Q: What does MS-B86bl give for TaZr2Ge6 (C222, No. 21)?
A: The mean density of states in a window of roughly ±0.4 eV centred on EF is 0.321 states/eV per atom.

Q: What does PBEsol give for a neutral vacancy on the Cu sublattice (V_Cu) (next to 8 Al and 2 Ru) in Al8Cu2IrRu (C222, No. 21) (36-atom supercell)?
A: The mean density of states in a window of roughly ±0.4 eV centred on EF is 0.387 states/eV per atom.

Q: What does rev-vdW-DF2 give for a neutral vacancy on the Pt sublattice (V_Pt) in Pd3Pt2 (I4/mmm, No. 139) (25-atom supercell)?
A: The mean density of states in a window of roughly ±0.4 eV centred on EF is 1.619 states/eV per atom.

Task: estimate the r2SCAN+D3(BJ) result for In3Ir2TiZr2 (Amm2, No. 38).
Answer: mean density of states in a window of roughly ±0.4 eV centred on EF 0.393 states/eV per atom

Q: What does r²SCAN give for neutral interstitial Al (Al_i) in Al3Ir2La (P6/mmm, No. 191) (36-atom supercell)?
A: The mean density of states in a window of roughly ±0.4 eV centred on EF is 0.492 states/eV per atom.

Q: What does LDA give for Mn2Ag13Bi6O18 (R3m) (close pair)?
A: The mean density of states in a window of roughly ±0.4 eV centred on EF is 0.168 states/eV per atom, the spin polarization P close to the Fermi level is 23.14 %, the net spin magnetic moment per cell is 4.72 μ_B and the largest local magnetic moment (spin contribution) is 2.291 μ_B.

Task: estimate the r2SCAN+rVV10 result for a Ru atom occupying a Co lattice site (Ru_Co) (site 1 of 4) in SnCo8Sc3 (P3m1, No. 156) (1 out of 24).
Answer: mean density of states in a window of roughly ±0.4 eV centred on EF 0.852 states/eV per atom, spin polarization P close to the Fermi level -55.38 %, net spin magnetic moment per cell 33.74 μ_B and largest local magnetic moment (spin contribution) 1.849 μ_B

Task: estimate the HISS result for a Ni atom occupying an Au lattice site (Ni_Au) (next to 6 Au and 6 Pd) in Au7Pd2 (P-31m, No. 162) (1 out of 21).
Answer: mean density of states in a window of roughly ±0.4 eV centred on EF 0.291 states/eV per atom

Task: estimate the r2SCAN+rVV10+SOC result for Tl substituting for Ga in BaCaZn2Ga2 (P-3m1) (1 in 8).
Answer: mean density of states in a window of roughly ±0.4 eV centred on EF 0.444 states/eV per atom

Task: estimate the PBEsol result for a Ba atom occupying a La lattice site (Ba_La) (next to 4 Ga and 10 La) in Ga2FeLa8 (P-1, No. 2) (1 out of 24).
Answer: mean density of states in a window of roughly ±0.4 eV centred on EF 0.995 states/eV per atom

Q: What does HSE06 give for a Fe atom occupying a vanadium lattice site (Fe_V) (next to 8 V) in RhV8 (I4/mmm, No. 139) (1 out of 24)?
A: The mean density of states in a window of roughly ±0.4 eV centred on EF is 0.712 states/eV per atom.

Task: estimate the r²SCAN result for AgPdPt2Sc4 (R-3m, No. 166).
Answer: mean density of states in a window of roughly ±0.4 eV centred on EF 0.640 states/eV per atom

Q: What does r2SCAN+D3(BJ)-ATM give for a Cd atom occupying a Cu lattice site (Cd_Cu) in CuAgO2 (P6_3/mmc, No. 194) (1 out of 8)?
A: The mean density of states in a window of roughly ±0.4 eV centred on EF is 0.260 states/eV per atom, the spin polarization P close to the Fermi level is 18.00 %, the net spin magnetic moment per cell is 14.53 μ_B and the largest local magnetic moment (spin contribution) is 0.974 μ_B.

Task: estimate the r2SCAN+D3(BJ)-ATM result for neutral N at an interstitial site (N_i) in Al2AgTi (I-4m2, No. 119) (36-atom supercell).
Answer: mean density of states in a window of roughly ±0.4 eV centred on EF 0.693 states/eV per atom

Task: estimate the HSE06 result for CuLaBaO4 (I4mm, No. 107).
Answer: mean density of states in a window of roughly ±0.4 eV centred on EF 0.203 states/eV per atom

Task: estimate the LDA result for Ga substituting for Al in NbMnIrAl (F-43m) (25% Ga) (remark: doubtful: the average over energy may be far from the value at the Fermi level itself, and can even change the other way).
Answer: mean density of states in a window of roughly ±0.4 eV centred on EF 0.316 states/eV per atom

Task: estimate the r²SCAN result for WNb11 (Immm, No. 71).
Answer: mean density of states in a window of roughly ±0.4 eV centred on EF 1.264 states/eV per atom

Task: estimate the r2SCAN+SOC result for a Hf atom occupying a La lattice site (Hf_La) (site 1 of 2) in Pd12TiLa3 (P4/mmm, No. 123) (1 out of 6).
Answer: mean density of states in a window of roughly ±0.4 eV centred on EF 0.234 states/eV per atom

Q: What does PBEsol give for a neutral vacancy on the Ag sublattice (V_Ag) (site 2 of 2) in Ni3Ag3TeO8 (C2/m, No. 12) (30-atom supercell)?
A: The mean density of states in a window of roughly ±0.4 eV centred on EF is 0.328 states/eV per atom, the net spin magnetic moment per cell is 9 μ_B and the largest local magnetic moment (spin contribution) is 1.278 μ_B.

Q: What does LDA give for a neutral Pt vacancy in CaLaPt4 (F-43m) (24-atom cell)?
A: The mean density of states in a window of roughly ±0.4 eV centred on EF is 0.597 states/eV per atom.

Task: estimate the vdW-DF2 result for TiSiGe (Fdd2).
Answer: mean density of states in a window of roughly ±0.4 eV centred on EF 0.376 states/eV per atom

Q: What does r²SCAN give for PtNiSi2 (Pmn2_1, No. 31)?
A: The mean density of states in a window of roughly ±0.4 eV centred on EF is 0.269 states/eV per atom, the arithmetic mean of the Voigt and Reuss shear moduli is 83.50 GPa, the Young's modulus (Voigt–Reuss–Hill average) is 217.4 GPa, the excess enthalpy over a mechanical mixture of Pnma NiSi and Pnma PtSi is 13.83 meV per atom, the isotropic Poisson ratio (VRH) is 0.302 and the polycrystalline P-wave velocity is 5.572 km/s.

Task: estimate the HISS result for a Zn atom occupying a Si lattice site (Zn_Si) in Sc5Si2Bi (Fmmm, No. 69) (1 out of 8).
Answer: mean density of states in a window of roughly ±0.4 eV centred on EF 0.705 states/eV per atom

Task: estimate the r2SCAN+rVV10 result for Cd substituting for Ag (site 1 of 2) in CaAg6In6 (C2/m) (1 in 12).
Answer: mean density of states in a window of roughly ±0.4 eV centred on EF 0.301 states/eV per atom